Simulation summary

Calculations on Sn(101) [I4₁/amd]/AgCoO₂(0001) [P6₃/mmc] with r2SCAN+rVV10 yield a shortest distance across of 2.10 Å and an interface dipole of -0.0931 eV. With r2SCAN+rVV10, we obtain for Bi₂Ir₂O₇(111) [Fd3̄m]/Bi₂GeTe₄(0001) [R3̄m] a shortest distance across of 2.73 Å and an interface dipole of -0.286 eV. Calculations on NiAl(110) [Pm3̄m]/AgAlS₂(103) [I4̄2d], fit 2 with r2SCAN+rVV10 yield a shortest distance across of 2.24 Å and an interface dipole of -1.01 eV. With r2SCAN+rVV10, we obtain for Fm-3m HoAs(100) on Fm-3m ScN(100) a shortest distance across of 2.39 Å and an interface dipole of 0.551 eV. Calculations on Fe₂B(101) [I4/mcm]/TlBr(110) [Pm3̄m] with r2SCAN+rVV10 yield a shortest distance across of 2.50 Å and an interface dipole of 0.149 eV. With r2SCAN+rVV10, we obtain for Pt₃Te₄(0001) [R3̄m]/CaPdF₆(011̄2) [R3̄] a shortest distance across of 2.53 Å and an interface dipole of -1.60 eV. With r2SCAN+rVV10, we obtain for ZrSiS(001) [P4/nmm]/Lu₂Ti₂O₇(100) [Fd3̄m] a shortest distance across of 2.19 Å and an interface dipole of -0.375 eV. Calculations on PtSn(101̄0) [P6₃/mmc]/Li₂AgSb(110) [F4̄3m] with r2SCAN+rVV10 yield a shortest distance across of 2.63 Å and an interface dipole of 1.11 eV. Calculations on Ti₂AlC(0001) [P6₃/mmc]/RuAs₂(010) [Pnnm] with r2SCAN+rVV10 yield a shortest distance across of 2.56 Å and an interface dipole of -0.0852 eV. With r2SCAN+rVV10, we obtain for Cu(100) [Fm3̄m]/Ca₂Sn(100) [Pnma], fit 4 a shortest distance across of 2.57 Å and an interface dipole of 2.45 eV. With r2SCAN+rVV10, we obtain for Ag(100) [Fm3̄m]/Sr₃Ti₂O₇(001) [I4/mmm] a shortest distance across of 2.56 Å and an interface dipole of 1.85 eV. With r2SCAN+rVV10, we obtain for CoPt(001) [P4/mmm]/MgGeN₂(010) [Pna2₁] a shortest distance across of 1.96 Å and an interface dipole of 0.330 eV. Calculations on WC(112̄0) [P6̄m2]/Ag₃PS₄(010) [Pmn2₁] with r2SCAN+rVV10 yield a shortest distance across of 1.82 Å and an interface dipole of -0.857 eV. With r2SCAN+rVV10, we obtain for I4/mcm Mo5Si3(110) on Fd-3m C(110) a shortest distance across of 1.84 Å. With r2SCAN+rVV10, we obtain for I4mm BaSrTi2O6(100) [perovskite (110)] on Pbam Bi2Al4O9(010) a shortest distance across of 2.30 Å. Calculations on Fd-3m C(110) on C2/m BaBiO3(111) with r2SCAN+rVV10 yield a shortest distance across of 1.37 Å. With r2SCAN+rVV10, we obtain for Ta₂B(101) [I4/mcm]/SrNb₂O₆(010) [P2₁/c] a shortest distance across of 1.96 Å and an interface dipole of 0.217 eV. Calculations on P63/mmc Mg(0001) on R-3c GaF3(0001), fit 2 with r2SCAN+rVV10 yield a shortest distance across of 1.91 Å. With r2SCAN+rVV10, we obtain for Si(111) [Fd3̄m]/AlTaO₄(010) [Pbcn] a shortest distance across of 1.74 Å. Calculations on YbHg(110) [Pm3̄m]/Tm₂O₃(110) [Ia3̄] with r2SCAN+rVV10 yield a shortest distance across of 2.22 Å and an interface dipole of 1.82 eV. With r2SCAN+rVV10, we obtain for Ag(100) [Fm3̄m]/BaZrN₂(001) [P4/nmm] a shortest distance across of 2.49 Å and an interface dipole of 2.78 eV. Calculations on P42/mnm MoO2(100) on Pmn21 Cu2MgSiS4(010) with r2SCAN+rVV10 yield a shortest distance across of 2.02 Å and an interface dipole of 0.640 eV. Calculations on PtSn(101̄1) [P6₃/mmc]/InGaSb₂(001) [P4̄m2] [zincblende (100)] with r2SCAN+rVV10 yield a shortest distance across of 2.44 Å and an interface dipole of 0.565 eV. With r2SCAN+rVV10, we obtain for Im-3m Na(100) on Fm-3m KCl(100) a shortest distance across of 2.85 Å and an interface dipole of 1.20 eV. With r2SCAN+rVV10, we obtain for IrO₂(100) [P4₂/mnm]/BaTiO₃(010) [Amm2], fit 3 a shortest distance across of 1.95 Å and an interface dipole of 1.77 eV. With r2SCAN+rVV10, we obtain for Pd₇Se₄(100) [P2₁2₁2]/GeSb₂Te₄(0001) [R3̄m] a shortest distance across of 2.56 Å and an interface dipole of 0.289 eV. With r2SCAN+rVV10, we obtain for Fm-3m Al(110) on I23 Bi12SiO20(110), fit 3 a shortest distance across of 1.73 Å and an interface dipole of 0.500 eV. Calculations on P41212 Ti5Si4(001) on Fm-3m LaP(100) with r2SCAN+rVV10 yield a shortest distance across of 2.22 Å and an interface dipole of 0.591 eV. Calculations on Au(100) [Fm3̄m]/SnF₄(001) [I4/mmm] with r2SCAN+rVV10 yield a shortest distance across of 3.10 Å and an interface dipole of -1.84 eV. With r2SCAN+rVV10, we obtain for Gd₃GaO₆(110) [Cmc2₁]/Si₂N₂O(100) [Cmc2₁], fit 2 a shortest distance across of 1.62 Å. With r2SCAN+rVV10, we obtain for Ti₃Al(101̄0) [P6₃/mmc]/Li₃TaO₄(001) [C2/c] a shortest distance across of 1.91 Å and an interface dipole of 0.734 eV. With r2SCAN+rVV10, we obtain for Ta₃AlC₂(0001) [P6₃/mmc]/KLaTe₂(0001) [R3̄m] a shortest distance across of 3.38 Å and an interface dipole of 2.41 eV.